DFT results

crystal; system; functional; remark; base-10 logarithm of the per-site net rate in s⁻¹ at 150 °C, assuming no competing reactions; base-10 logarithm of the per-site net rate in s⁻¹ at 250 °C, assuming no competing reactions; base-10 logarithm of the per-site net rate in s⁻¹ at 350 °C, assuming no competing reactions
bare Mo(110) slab; "reaction Hf(NMe2)4 → Hf(NMe2)3* + NMe2* (Hf(NMe2)4 = tetrakis(dimethylamido)hafnium) at a full inhibitor layer of 3-hexyne (bound by hexyne → C6H9* + ½ H2; 3.3 per nm²), supercell area 1.54 nm², p_gas = 10 Pa"; transition-state theory on optB88-vdW//r²SCAN+rVV10; "not checked against measurements; a structure isn't fully relaxed; from a constrained structure, not a true saddle; the final products' energy is unknown; with estimated vibrations"; -36.6; -30.8; -26.9